{"compound": "third TS for oxidizing the In-As bond of the In(OH)2(H2O)-AsH2 model of InAs with H2O2 in aqueous solution", "system": "no further explicit waters, etchant at 1 mol/L, multistep oxidation; at this point: In-O forms", "method": "B3LYP-D4/C-PCM", "d(In–As) for the bond to the leaving group [angstrom]": 2.705, "magnitude of the imaginary vibrational frequency [1/cm]": 137, "internuclear distance of the nascent In–O bond [angstrom]": 2.823, "entering group–reaction centre–leaving group angle [°]": 75}
{"compound": "non-crystalline Ga-Zn oxide of metal composition Ga:Zn = 1:5", "system": "Ga atom (bonded to 4 O at 1.83 to 1.88 Å), undefected host, quenched structure no. 3", "method": "r2SCAN with semicore states", "remark": "such values missed their lab check; a learned potential made the glass", "⁷¹Ga quadrupolar coupling constant C_Q [MHz]": 17.0}
{"compound": "gaseous Zn(OtBu)", "system": "name: (tert-butoxo)zinc", "method": "G0W0@ωB97X-D3(BJ)//ωB97X-D3(BJ)", "remark": "not checked against measurements", "binding energy of occupied level 7 counted down from the HOMO, degenerate levels counted once [eV]": 13.0, "binding energy of occupied level 8 counted down from the HOMO, degenerate levels counted once [eV]": 13.9, "binding energy of occupied level 9 counted down from the HOMO, degenerate levels counted once [eV]": 15.2, "binding energy of occupied level 10 counted down from the HOMO, degenerate levels counted once [eV]": 15.2, "binding energy of occupied level 11 counted down from the HOMO, degenerate levels counted once [eV]": 15.3, "binding energy of occupied level 12 counted down from the HOMO, degenerate levels counted once [eV]": 15.3}
{"compound": "Fe", "space_group": "Im-3m", "system": "in shear on (112) along [11-1], other stresses relaxed", "method": "GGA-PBEsol", "net magnetisation per cell of 1 atoms at 0% shear deformation [μ_B]": 2.1, "net magnetisation per cell of 1 atoms at 1.4% shear deformation [μ_B]": 2.1, "net magnetisation per cell of 1 atoms at 3.5% shear deformation [μ_B]": 2.1, "net magnetisation per cell of 1 atoms at 7% shear deformation [μ_B]": 2.11, "net magnetisation per cell of 1 atoms at 10.5% shear deformation [μ_B]": 2.13, "net magnetisation per cell of 1 atoms at 14% shear deformation [μ_B]": 2.17}
{"compound": "non-crystalline In-Ga oxide of metal composition In:Ga = 1:1", "system": "Ga atom (bonded to 4 O; 1.75 Å from the defect) at an O vacancy (charge +2; the missing O was bonded to 1 In and 2 Ga; nearest metals Ga at 1.7 Å, Ga at 1.8 Å, In at 2.1 Å, Ga at 2.9 Å and Ga at 3.2 Å)", "method": "LAK on r2SCAN geometries", "remark": "such values missed their lab check; a learned potential made the glass; includes a lasting rearrangement of the glass", "⁷¹Ga quadrupolar coupling constant C_Q [MHz]": 17.1}
{"compound": "Mn-doped β-Ga2O3 (C2/m, 8.33% of Ga sites substituted, 3.2×10²¹ cm⁻³)", "system": "periodic neutral impurity centers of C1h symmetry, 6 O in the first coordination shell, pristine r2SCAN lattice vectors, non-SOC calculation", "method": "HSE06 on r2SCAN geometries", "remark": "not checked against measurements; another form is close in energy, and other methods may prefer it", "theoretical mean energy of the lowest spin-majority Mn d level within the gap, measured from the valence-band maximum [eV]": 1.22, "theoretical bottom of the lowest majority-spin Mn d level in the gap (above the valence band edge) [eV]": 1.10, "theoretical top of the lowest majority-spin manganese d state in the gap, referenced to the valence band top [eV]": 1.44, "occupation of the lowest majority-spin Mn d level in the band gap [%]": 100, "share on Mn of the lowest majority-spin Mn d level in the gap [%]": 46}
{"compound": "m-zirconia", "system": "substitutional manganese impurity at the zirconium site (Mn_Zr), charge +2, spin 1/2, about C1 symmetry, nucleus: O with 1 Mn at 2.00 Å and 3 Zr at 2.21 to 2.64 Å, 2.0 Å from the atom with the most spin", "method": "HSE", "remark": "the ground state is unsure; may be spin-contaminated", "¹⁷O isotropic hyperfine coupling constant [MHz]": 15.3, "anisotropic ¹⁷O hyperfine coupling constant b (A∥ = a + 2b) [MHz]": -11.0, "e²qQ/h for ¹⁷O [MHz]": -3.25, "electric field gradient asymmetry parameter": 0.63, "∫(ρ↑ − ρ↓) dV over the atom's Voronoi cell [electrons]": -0.075, "s contribution to the site's PAW-sphere spin magnetisation [electrons]": -0.003}
{"compound": "first transition state in the aqueous cleavage of the Si-O bond of Si(OH)3-OHf(OH)3 (a cluster model of a silicate of Hf) by water (helped by H3PO4)", "system": "3 further explicit waters, etchant at 1 mol/L, associative path; at this point: Si-O forms and 2 H transfers", "method": "B3LYP-D4/C-PCM", "d(Si–O) for the bond to the leaving group [angstrom]": 1.679, "magnitude of the imaginary vibrational frequency [1/cm]": 732, "internuclear distance of the nascent Si–O bond [angstrom]": 1.808, "entering group–reaction centre–leaving group angle [°]": 93}
{"compound": "6-cation-layer unsupported (101) slab of anatase TiO2 (space group I41/amd)", "system": "p(2×1), clean surfaces, 2 In on Ti sites plus 1 O vacancy per 39 Å², dopants one cation layer below the surface", "method": "PBEsol on r2SCAN+rVV10 geometries", "remark": "the same calculation in r2SCAN+rVV10 missed its lab check", "E_seg of In from mid-film, negative = favorable [eV per In]": -0.018}
{"compound": "fluorosilicate glass (SiOF) with 7% F (modelled as Si36F8O68)", "system": "reaction Si-O + H2S → Si-SH + H-O of one molecule with one Si-O bond, at one 1.62 Å bond picked as typical, with the attacked Si bonded to 4 O, and the leaving O to 2 Si at an angle of 142° to the bond, with the molecule beside it, before it reacts", "method": "r2SCAN+rVV10", "remark": "the glass is a bond-switching model", "net atomic charge on the attacked Si (Bader) [e]": 3.28, "Bader charge on the leaving O atom [e]": -1.63, "Bader charge on the S atom of the molecule [e]": 0.02, "AIM charge on the hydrogen atom being transferred [e]": 0.01}
{"compound": "C-type yttrium oxide", "system": "vacancy-mediated indium diffusion on the yttrium sublattice, path: the lowest for long-range travel, charge -3", "method": "GGA-PBEsol", "remark": "not checked against measurements", "E_mig [eV]": 2.37}
{"compound": "otherwise H-covered Si(001)-2×1", "system": "reaction SiH2Br2(g) → SiH2Br* + Br* (dissociative adsorption) at neighbouring atoms of two dimers in one row (bare Si and bare Si), 2.36 nm² cell", "method": "r2SCAN+rVV10", "TS distance between the two Si atoms that become bonded [angstrom]": 3.21, "R(Br-Si) in the transition-state geometry, new bond [angstrom]": 2.58, "TS bond length of the Si–Br bond that is cleaved [angstrom]": 2.32, "lower bound on the TS imaginary frequency [1/cm]": 29}
{"compound": "IGZO", "system": "O knock-on, layered, Ga/Zn-ordered structure, axes b < a < c, bonded to 2 Ga and 2 Zn, 182-atom cell at 0 K, kicked about 3° off [-100], 58° from pointing at a bonded neighbour, on a line that passes 0.5 Å from the Ga atom 3.9 Å ahead", "method": "r2SCAN molecular dynamics", "remark": "this method missed its lab check in oxides; may be off, as a trajectory didn't conserve energy well", "displacement threshold energy Ed for creating a stable defect of any kind [eV]": 23.7, "threshold displacement energy for Frenkel pair formation (not necessarily involving the struck atom) [eV]": 23.7}
{"compound": "protolytic elimination of HCl from GeCl3I + HI to form GeCl2I2 in the gas phase", "method": "ωB97M-V//ωB97X-D3(BJ)", "heat of reaction ΔH at 298 K [kJ mol⁻¹]": -6.8, "Gibbs free energy of the products relative to the reactants at 100 °C and 1 bar [kJ mol⁻¹]": -6.8, "Gibbs free energy of the products relative to the reactants at 200 °C and 1 bar [kJ mol⁻¹]": -6.5, "Gibbs free energy of the products relative to the reactants at 300 °C and 1 bar [kJ mol⁻¹]": -6.1, "Gibbs free energy of the products relative to the reactants at 400 °C and 1 bar [kJ mol⁻¹]": -5.8}
{"compound": "Si vacancy with added 3 H near the interface of nitrided SiO2 on 4H-SiC(11-20)", "system": "2.2 Å on the 4H-SiC side of interface 1", "method": "HISS", "remark": "one site in one model; one charge is only metastable; the defect moves or rebonds away from this site; includes a wider rearrangement of the stack; its depth differs with its charge; the same calculation in HSE06 missed its lab check", "E(+3/+1) − EV in terms of the 4H-SiC valence band edge [eV]": -0.30, "E(+2/+1) − EV in terms of the 4H-SiC valence band edge [eV]": -1.19}
{"compound": "[Ni(C10H12N2O8)(OH)]3− in water", "system": "octahedral, triplet, ligand bound by 2 amine N and 3 carboxyl O; ligand, in any protonation state: ethylenediaminetetraacetate", "method": "ωB97M-V/SMD//B3LYP-D4 with 12 explicit outer waters", "net IAO charge on the outer-sphere waters [e]": -0.96}
{"compound": "perovskite BaZrO3 with 1 N and 1 F both substituting for O per 8 formula units", "system": "lowest-energy configuration found, zero stress, Pmm2, pseudocubic axes a ≤ b ≤ c", "method": "LDA", "remark": "the same calculation in r2SCAN+rVV10 missed its lab check; its symmetry isn't settled", "polar soft-mode frequency ωSM along a [1/cm]": 113, "frequency of the soft mode polarized along b [1/cm]": 128, "frequency of the soft mode polarized along c [1/cm]": 107, "relative contribution of the soft mode to the lattice dielectric constant along a": 0.43, "proportion of the ionic dielectric response along b arising from the soft phonon": 0.34, "ratio of the soft-mode dielectric strength to the ionic permittivity along c": 0.48}
{"compound": "InAl3As4", "space_group": "P-43m", "system": "interstitial Ti, an ordered alloy", "method": "r²SCAN", "Bader charge of the Ti atom in charge state +4 [e]": 1.49, "Bader charge of the Ti atom in charge state +3 [e]": 1.38, "Bader charge of the Ti atom in charge state +2 [e]": 1.18, "Bader charge of the Ti atom in charge state +1 [e]": 0.96}
{"compound": "gas-phase ligand exchange via proton transfer HfF4 + HN(CH3)2 → Hf(N(CH3)2)F3 + HF", "method": "r2SCAN-D4//ωB97X-D3(BJ)", "remark": "the same calculation in ωB97M-V missed its lab check on transition metals' reaction enthalpies", "heat of reaction ΔH at 298 K [kJ mol⁻¹]": 105.7}
{"compound": "ruthenium interstitial in amorphous Y2O3", "system": "charge state q = -1, electron chemical potential at midgap, average over the cells' most stable sites", "method": "r²SCAN", "remark": "not checked against measurements; a learned potential made the glass; charge or spin leaves the guest in some cells; the glass settled further in some cells", "solution energy with bulk ruthenium as the reference state [eV]": 4.70, "solution energy relative to an isolated Ru atom [eV]": -1.57}
{"compound": "(10-14) MnCl2 surface", "system": "reaction Mn(C2H5)* + Cl* + C2H6(g) → Mn(C2H5)2* + HCl(g) at a top Mn atom (originally bonded to 5 Cl), 1.58 nm^2 surface supercell", "method": "r2SCAN+rVV10", "remark": "not checked against measurements; a state may be metastable", "reaction energy for uptake of the ligand [eV]": 2.69}
{"compound": "amorphous In-Ga-Zn-O (In:Ga:Zn = 1:3:6)", "system": "O atom (bonded to 3 Zn; 3.45 Å from the defect) at an O vacancy holding two H (charge +2; as one H on metal and a hydroxyl; the missing O was bonded to 2 Ga and 1 Zn; nearest metals Ga at 1.8 Å, Ga at 1.9 Å, Zn at 2.6 Å, Zn at 3.2 Å and Ga at 3.4 Å)", "method": "LAK on r2SCAN geometries", "remark": "such values missed their lab check; a learned potential made the glass", "¹⁷O quadrupolar coupling constant C_Q [MHz]": 3.68}
{"compound": "trinickel silicide", "space_group": "Pm-3m", "system": "substitutional tin impurity at the nickel site (Sn_Ni), chemical potentials bounded by the elemental phases or spontaneous vacancy formation, competing compounds not considered", "method": "PBEsol on r2SCAN geometries", "remark": "not checked against measurements", "heat of solution of bulk tin at the Ni-rich limit [eV]": 1.89, "heat of solution of bulk tin at the Si-rich limit [eV]": 1.18}
{"compound": "gas-phase abstraction Pt(CH3COCHCOCH3)2 + O → Pt(CH3C(O)CHC(CH2)O)(CH3COCHCOCH3) + OH", "system": "acac: acetylacetonate", "method": "ωB97M-V//ωB97X-D3(BJ)", "remark": "this method missed its lab check on activation energies", "activation enthalpy ΔH‡ at 298 K for the triplet pathway from isolated reactants [kJ mol⁻¹]": 18.9}